| compound | system | functional | remark | result |
|---|---|---|---|---|
| the gas-phase reaction Al(iPr-amd)I2 → AlHI2 + CH3CH(CH3)NC(CH3)NC(CH3)CH3 | iPr-amd: N,N'-diisopropylacetamidinate | r2SCAN+rVV10//PBE0-D3(BJ) | not checked against measurements | reaction enthalpy at 298 K 317.5 kJ/mol |
| gas-phase reaction Si(NMe2)3(NEt2) → SiH(NMe2)3 + EtN=CHMe | - | ωB97M-V//PBE0-D3(BJ) | not checked against measurements | reaction enthalpy at 298 K 146.9 kJ/mol; Gibbs energy of reaction at 298 K and 1 bar 86 kJ/mol; Gibbs energy of reaction at 500 K and 1 bar 43 kJ/mol; Gibbs energy of reaction at 700 K and 1 bar 1 kJ/mol |
| gas-phase reaction MoO2Cl → MoOCl + O | - | optB88-vdW//PBE0-D3(BJ) | not checked against measurements | reaction enthalpy at 298 K 673.4 kJ/mol |
| Si(OCH3)4 + Si2H6 → CH3OSi(OCH3)(SiH3)OCH3 + SiH3OCH3 (silylation, gas phase) | - | CCSD(T)//ωB97X-D3(BJ) | not checked against measurements | reaction enthalpy at 298 K 47.4 kJ/mol |
| IrH(CO)4 + SiH4 → Ir(SiH3)(CO)4 + H2 (silylation, gas phase) | - | CCSD(T)//ωB97X-D3(BJ) | not checked against measurements | reaction enthalpy at 298 K -25.0 kJ/mol |
| the gas-phase reaction TeH(iBu) → Te + isobutane | - | ωB97M(2)//PBE0-D3(BJ) | not checked against measurements; spin-orbit coupling is treated only roughly | reaction enthalpy at 298 K 72.3 kJ/mol |
| gas-phase ligand-exchange reaction BBr3 + SiH2Cl2 → BBr2Cl + SiH2BrCl | - | CCSD(T)//ωB97X-D3(BJ) | not checked against measurements | reaction enthalpy at 298 K -3.7 kJ/mol |
| gas-phase reaction GeH3(NEtMe) → GeH4 + MeN=CHMe | - | r2SCAN-D4//PBE0-D3(BJ) | not checked against measurements | reaction enthalpy at 298 K 63.4 kJ/mol |
| gas-phase reaction ZrBr4 + H2S → ZrBr3(SH) + HBr | - | r2SCAN-D4//PBE0-D3(BJ) | not checked against measurements | reaction enthalpy at 298 K 64.2 kJ/mol |
| gas-phase reaction CH3NHCH2CH2N(CH3)CH3 → CH3NHCHCH2 + HN(CH3)2 | - | ωB97M-V//PBE0-D3(BJ) | not checked against measurements | reaction enthalpy at 298 K 45.5 kJ/mol |
| gas-phase reaction HfI4 → HfI3 + I | - | optB88-vdW//PBE0-D3(BJ) | not checked against measurements | reaction enthalpy at 298 K 353.9 kJ/mol |
| the gas-phase reaction MgEt2 + NH3 → MgEt(NH2) + C2H6 | - | ωB97M-V//PBE0-D3(BJ) | not checked against measurements | reaction enthalpy at 298 K -91.5 kJ/mol; Gibbs energy of reaction at 298 K and 1 bar -96 kJ/mol; Gibbs energy of reaction at 500 K and 1 bar -99 kJ/mol; Gibbs energy of reaction at 700 K and 1 bar -103 kJ/mol |
| gas-phase reaction MoO2I2 → MoOI2 + O | - | optB88-vdW//PBE0-D3(BJ) | not checked against measurements | reaction enthalpy at 298 K 659.7 kJ/mol |
| gas-phase reaction BEtCl2 → BHCl2 + C2H4 | - | PBE0-D3(BJ) | not checked against measurements | reaction enthalpy at 298 K 160.4 kJ/mol; reaction entropy at 298 K and 1 bar 148 J/(mol K) |
| gas-phase abstraction from TiCl4 by atomic hydrogen to form TiCl3 and HCl | - | ωB97M-V//ωB97X-D3(BJ) | this method missed its lab check on transition metals' reaction enthalpies | reaction enthalpy at 298 K -85.4 kJ/mol; Gibbs energy of reaction at 100 °C and 1 bar -105.9 kJ/mol; Gibbs energy of reaction at 200 °C and 1 bar -110.8 kJ/mol; Gibbs energy of reaction at 300 °C and 1 bar -115.4 kJ/mol; Gibbs energy of reaction at 400 °C and 1 bar -119.7 kJ/mol |
| gas-phase oxidative addition Ru(Me-amd)2(CO) + H2 → RuH2(Me-amd)2(CO) | Me-amd: N,N'-dimethylacetamidinate | PBE0-D3(BJ)//ωB97X-D3(BJ) | the same calculation in ωB97M-V missed its lab check on transition metals' reaction enthalpies; a species has a lower, rearranged form | reaction enthalpy at 298 K 4.3 kJ/mol |